First-principles data

Crystal	Space group	Functional	Elastic tensor component C<sub>44</sub> [GPa]	Polycrystalline Poisson's ratio ν (Hill average)	Longitudinal acoustic velocity (polycrystalline average) [km s⁻¹]	Aggregate shear-wave velocity V<sub>S</sub> [km s⁻¹]	θ<sub>D</sub> from elastic constants [K]
rhombohedral ordered HgS<sub>0.2</sub>Se<sub>0.2</sub>Te<sub>0.6</sub>	R3m, rhombohedral	SevenNet-l3i5 (machine-learned potential)	9.65	0.356	2.651	1.253	129.9